Simulation summary

- second transition state (TS2) of Ga–P bond oxidation by H$_2$O$_2$ in water, Ga(OH)$_2$(H$_2$O)–PH$_2$ GaP model cluster, 1 further explicit water, etchant at 1 mol/L, multistep oxidation; at this point: 3 H transfers: B3LYP-D4/C-PCM Ga–P distance to the leaving group 2.368 Å, imaginary frequency (absolute value) 1148 cm⁻¹